First-principles data

Task: estimate the HSE06 hybrid DFT result for Mg2CdZnTe4 (space group Cm) (-1.5% axial strain in the [001] direction).
Answer: computed smallest direct gap 2.281 eV and hole mass (harmonic mean over directions) 0.387 m_e

Q: What does HSE06 hybrid DFT give for Ba6SnO8 (space group Fm-3m) (on the lattice of Sr6SnO8)?
A: The computed smallest direct gap is 2.784 eV.

Q: What does HSE06+D3(BJ) give for TiNBr (space group R-3m) (on the lattice of ZrNBr)?
A: The computed smallest direct gap is 2.216 eV.

Task: estimate the r2SCAN+D3(BJ) result for C18H8S4 (space group P21/c).
Answer: computed smallest direct gap 1.942 eV

Task: estimate the HSE06+D3(BJ) result for C12H10Cl2HgN2O4 (space group P-1) (P = 0.5 GPa).
Answer: computed smallest direct gap 3.330 eV

Task: estimate the DFT-LDA result for He (space group Im-3m).
Answer: computed smallest direct gap 18.14 eV

Task: estimate the GW (G0W0@r2SCAN) result for hexagonal InGaO3 (sheared by +1.12% between the [11-20] and [0001] axes).
Answer: computed smallest direct gap 3.576 eV
In experiments on unstrained InGaO3 (β-Ga2O3 type, C2/m), the band gap is 3.3 eV (approximate).

Q: What does HSE06+D3 give for BNH5F (space group Cmc21)?
A: The computed smallest direct gap is 7.735 eV and the median energy of the optical transitions is 15.03 eV.

Task: estimate the HSE12s result for CaHfN2 (space group I41/amd).
Answer: computed smallest direct gap 1.198 eV and hole mass (harmonic mean over directions) 0.414 m_e

Q: What does GGA-PBEsol give for tetragonal zircon BiVO4 (space group I41/amd) (under uniaxial strain of +2.25% in the [001] direction, other dimensions fixed)?
A: The computed smallest direct gap is 2.640 eV.

Q: What does MN12-SX give for Pb2Zr3O8 (space group C2/m) ((010) biaxial strain, ε = +0.5%)?
A: The computed smallest direct gap is 4.756 eV.

Q: What does M06-HF give for MgPtO3 (space group P6322)?
A: The computed smallest direct gap is 10.78 eV.

Q: What does DFT-LDA give for Sr2CuO2I (space group R-3m) (-2.4% biaxial (0001) strain at constant perpendicular cell length)?
A: The computed smallest direct gap is 2.549 eV.

Q: What does HSEsol give for WTi2S2Se4 (space group P3m1) (on the lattice of WMo2S2Se4)?
A: The computed smallest direct gap is 0.735 eV.

Task: estimate the GGA-PBEsol result for Cd3Zn3Se5Te (space group P3m1) (+1.6% biaxial (0001) strain at constant perpendicular cell length).
Answer: computed smallest direct gap 0.332 eV

Q: What does HSE06+D3 give for C2H4S2 (space group Pna21) (at 4.5 GPa)?
A: The computed smallest direct gap is 3.033 eV.

Q: What does GGA-PBEsol give for GeSiO4 (space group Cmmm)?
A: The computed smallest direct gap is 3.048 eV.

Task: estimate the HSE06 hybrid DFT result for Zn2SiSe4 (space group I-42d).
Answer: computed smallest direct gap 2.440 eV

Task: estimate the r2SCAN+D3(BJ) result for C7H9NO2S (space group P1) (P = 2 GPa) (remark: doubtful: the cell isn't fully relaxed).
Answer: computed smallest direct gap 4.166 eV

Task: estimate the HSE06 hybrid DFT result for Al7PSb6 (space group I-4m2) (+1.5% uniaxial strain along [100]).
Answer: computed smallest direct gap 1.348 eV, energy relative to the unstrained cell 1.721 meV/atom and uniaxial stress, positive in tension 1.327 GPa

Q: What does LC-ωPBE give for Na2ScBiSe2S2 (space group P2/m)?
A: The computed smallest direct gap is 7.042 eV and the median energy of the optical transitions is 10.09 eV.

Task: estimate the HSE06@PBE result for BAlN2 (space group Pca21) ((001) biaxial strain, ε = -3%).
Answer: computed smallest direct gap 6.445 eV

Q: What does M08-SO give for C22H24S2 (space group P-1) (at 3 GPa)?
A: The computed smallest direct gap is 5.563 eV.

Q: What does DD-PBE0 give for POBr3 (space group Pmn21)?
A: The computed smallest direct gap is 6.755 eV.

Q: What does HSE06 hybrid DFT give for ScPb2TaO6 (space group P21/c) (P = 6 GPa)?
A: The computed smallest direct gap is 3.696 eV and the enthalpy relative to the Fm-3m structure is -21.53 meV/atom.

Q: What does GGA-PBEsol give for MgZn6S7 (space group R3m)?
A: The computed smallest direct gap is 2.123 eV.

Task: estimate the rev-vdW-DF2 result for Ge2AlTaO6 (space group R-3).
Answer: computed smallest direct gap 2.722 eV

Task: estimate the PBEsol+D3 result for LaAlP2O6 (space group R-3m).
Answer: computed smallest direct gap 2.695 eV

Task: estimate the HSE06 hybrid DFT result for Hf2ZrNi4Sb4 (space group I-42m).
Answer: computed smallest direct gap 1.244 eV

Task: estimate the HSE06 hybrid DFT result for Rb5CuBiSb (space group R3m).
Answer: computed smallest direct gap 1.106 eV

Task: estimate the HSE06 hybrid DFT result for Bi3O4Cl (space group P4/mmm).
Answer: computed smallest direct gap 2.575 eV

Q: What does GW (G0W0@PBEsol) give for Ga2AlPAs2 (space group Imm2) ((010) biaxial strain, ε = -2%)?
A: The computed smallest direct gap is 1.846 eV.